Simulation summary

Crystal; Space group; Theory; Remark; Result
In₀.₁₈₇₅Ga₀.₈₁₂₅As₀.₁₈₇₅Sb₀.₈₁₂₅–In₀.₂₅Al₀.₇₅As heterointerface on InP(001); -; HSE06 + spin-orbit coupling; -; "electron barrier from the first layer into the second 0.204 eV; hole barrier from the first layer into the second 1.11 eV; calculated first layer's gap 0.438 eV; calculated second layer's gap 1.75 eV"
SrF₂(110)/AlInAs₂(112) [zincblende (110)] heterostructure, fit 2; -; r2SCAN+rVV10 with HSE06 band edges; -; "valence offset (film less substrate) -5.68 eV; conduction offset (film less substrate) 1.99 eV"
Al₀.₈₁₂₅Ga₀.₁₈₇₅N–Al₀.₁₈₇₅Ga₀.₈₁₂₅N heterointerface on AlN(0001); -; HSE06 + spin-orbit coupling; this method failed a lab check: barrier for holes; hole barrier from the first layer into the second -0.646 eV
Al₀.₁₂₅Ga₀.₈₇₅As–In₀.₄₃₇₅Al₀.₃₁₂₅Ga₀.₂₅P heterointerface on GaAs(001); -; HSE06 + spin-orbit coupling; -; "electron barrier from the first layer into the second 0.119 eV; hole barrier from the first layer into the second 0.589 eV; calculated first layer's gap 1.44 eV; calculated second layer's gap 2.15 eV"
Sc₂Mg₂N; P-3m1, #164; vdW-DF-cx; -; volume 18.6 Å³ per atom
Ir(001) on SnO2(110) (rutile structure); -; r2SCAN+rVV10; -; spacing 1.59 Å
Hf₆PtAlSb (11-20) surface; P-6, #174; r2SCAN; -; surface energy 1.97 J/m²
YRu4Si2; P42/mnm; r2SCAN; -; volume 15.3 Å³ per atom
BaF₂(110) deposited on AlNbO₄(110); -; r2SCAN+rVV10; -; "work of separation 0.997 J/m²; shortest distance across 1.82 Å; interface dipole -2.44 eV"
Ti₃Ta₅C₄; R3m, #160; r2SCAN; the magnetic order is undecided; magnetic moment 0.00 μB per atom
ZnO(11-20) deposited on Ba₅Nb₄O₁₅(0001); -; r2SCAN+rVV10; -; "work of separation 0.869 J/m²; shortest distance across 2.04 Å; interface dipole 2.22 eV"
Mn₃Fe₂CoNi₃; Cmmm, #65; r2SCAN; -; "density 7.80 g/cm³; energy above competing phases 17 meV/atom; cohesive energy 4.42 eV/atom; states at Fermi level 0.38 per eV per atom"